Ni2Cu3 [C2/m, No. 12] was studied in r²SCAN, where its minimum first-shell distance around Cu equals 2.481 Å and its distance from Cu to its farthest first-shell neighbor equals 2.516 Å.
Within GGA-PBEsol, Cu6Al5 [C2/c, No. 15] is found to have a minimum first-shell distance around Cu of 2.430 Å and a distance from Cu to its farthest first-shell neighbor of 2.669 Å.
VCuCl2F [C2/m, No. 12] was studied in r²SCAN, where its minimum first-shell distance around Cu equals 2.405 Å and its distance from Cu to its farthest first-shell neighbor equals 2.405 Å.
Rh2NiCu [Cm] was studied in DFT-LDA, where its minimum first-shell distance around Cu equals 2.519 Å and its distance from Cu to its farthest first-shell neighbor equals 2.626 Å.
Ag5CuSn2 [Pm, No. 6] was studied in r²SCAN, where its minimum first-shell distance around Cu equals 2.797 Å and its distance from Cu to its farthest first-shell neighbor equals 3.093 Å.
Within GGA-PBEsol, CuMn2BiSe4 [Cm] is found to have a minimum first-shell distance around Cu of 2.390 Å and a distance from Cu to its farthest first-shell neighbor of 2.430 Å.
Within GGA-PBEsol, La4AgAuCu2Se8 [P2] is found to have a minimum first-shell distance around Cu of 2.399 Å and a distance from Cu to its farthest first-shell neighbor of 2.413 Å.
Cu3PS4 [Pm, No. 6] was studied in r²SCAN, where its minimum first-shell distance around Cu equals 2.222 Å and its distance from Cu to its farthest first-shell neighbor equals 2.346 Å.